Simulation summary

* ordered Sn0.25Ge0.75S0.5Te0.375Se0.125 (Cm, no. 8): HSE06 hybrid DFT (remark: doubtful: it includes the strain energy of another functional's geometry) SnGe3S2Se2–SnGe3S2Te2 mixing energy (R3m endmembers as reference) 1.638 meV atom⁻¹
* Hf3AlC2 MAX phase (P6_3/mmc, no. 194), neutral V(Hf) (3-fold site), 36 atoms per supercell, pure elements as reference: r2SCAN meta-GGA E_f 5.6 eV
* CaFePN (P4/nmm, no. 129), (100) surface, film thickness 7.3 Å: GGA-PBEsol DOS within ~0.2 eV of EF 0.583 states/eV per atom, spin polarization P close to the Fermi level -36.36 %, highest spin magnetic moment among all atomic sites 1.038 μ_B
* Sr5Ta3SbO15 (P3m1, no. 156): GAM hole effective mass mh* harmonically averaged over directions 1.712 m0
* LiBa2ReN4 (P2_1/m, no. 11), W(Re), doped with 25% tungsten: HSE06 hybrid DFT theoretical largest energy gap near the Fermi level 1.519 eV, theoretical highest occupied to lowest unoccupied eigenvalue gap 1.234 eV, net magnetic moment of the simulation cell (spin only) 1 μ_B, highest spin magnetic moment among all atomic sites 0.550 μ_B
* Zr3V2Ag (P4/mmm, no. 123): GGA-PBEsol cell parameter a 3.218 Å, length of lattice vector c 10.52 Å, calculated density 7.371 g cm⁻³, average nearest-neighbor distance 2.842 Å, mean bond length at the V site for 12-fold coordination 2.948 Å
* Mg3In (P6_3/mmc, no. 194), Pb(In), substitution level 1/12: vdW-DF2 (remark: doubtful: it includes the strain energy of another functional's geometry) substitutional energy 0.1 eV
* Hf2ZrN2 (R3m, no. 160), C(N) (site 1 of 2), substitution level 1/14: r²SCAN+D3(BJ)-ATM (remark: doubtful: it includes the strain energy of another functional's geometry) substitutional energy 1.6 eV
* rutile tin dioxide, Ir(Sn), substitution level 1/8: GGA-PBEsol theoretical highest occupied to lowest unoccupied eigenvalue gap 0.000 eV
* Mg4ScRh5 (P4/mmm), (110) surface, 6.6 Å film: SevenNet-0 (machine-learned potential) E_surf 1.6 J/m²
* NbRuGe (P-6m2, no. 187), (11-20) surface, film thickness 8.5 Å: r2SCAN meta-GGA average nearest-neighbor distance 2.552 Å, separation of the film's two opposite outermost atomic planes 6.787 Å, minimum interatomic distance 2.402 Å
* Ti2Se3 (R-3c, no. 167), (10-11) surface, film thickness 7.8 Å: optPBE-vdW E_vac − E_CBM 4.8 eV
* RhAgF6 (R-3, no. 148), Li(Ag), substitution level 1/4: PET-OMat-S (machine-learned potential) substitutional energy -3.3 eV
* HgZn2SSe2 (I-4m2, no. 119), (100) surface, film thickness 4.0 Å: r2SCAN meta-GGA E_surf 0.3 J/m²
* ordered HfS0.6SeTe0.4 (P3m1, no. 156), neutral Se(i), 45 atoms per supercell, pure elements as reference: PET-MAD-S 1.6 (machine-learned potential) (remark: doubtful: it includes the strain energy of another functional's geometry) E_f 1.9 eV
* AgP2VS6 (P2/c, no. 13), free-standing 2D crystal, layer count 1: optB88-vdW (remark: not the ground state; doubtful: the gap is so narrow that the bands may be crossed or inverted) theoretical energy gap 0.0 eV
* Sn4SeS3 (Cm): rev-vdW-DF2 lowest photon energy hν with α ≥ 10 μm⁻¹ 1.287 eV, reflectance (589 nm) 51.85 %, real part of the complex refractive index at 589 nm 4.625, optical constant k at λ = 589 nm 2.604, real part of the complex refractive index at 193 nm 1.019, optical constant k at λ = 193 nm 1.941
* cesium bromodiiodide (CsI2Br) (Pnma, no. 62): GGA-PBEsol average volume per atom 42 A^3/atom
* TiIrGe (Pnma, no. 62), (010) surface, film thickness 7.9 Å: GGA-PBEsol vacuum work function 4.5 eV
* TiNbMoAl2 (P-1, no. 2): MS-B86bl (remark: doubtful: it includes the strain energy of another functional's geometry) heat of formation -0.2 eV atom⁻¹
* Ta3B2, (101)-oriented film, thickness ≈ 9 Å: HSE06 hybrid DFT vacuum work function 3.9 eV
* Ti4TaCo5 (P4/mmm, no. 123), (101) surface, film thickness 11.4 Å: GGA-PBEsol total magnetic moment per atom 0.2 Bohr magnetons per atom
* Mg4Au3Cu (R-3m, no. 166), Ga(Au) (14-fold site), substitution level 1/12: WC (remark: doubtful: it includes the strain energy of another functional's geometry) substitutional energy 1.0 eV
* LiSbS2 (R-3, no. 148), neutral Cu(i), 48 atoms per supercell, pure elements as reference: GGA-PBEsol E_f 0.2 eV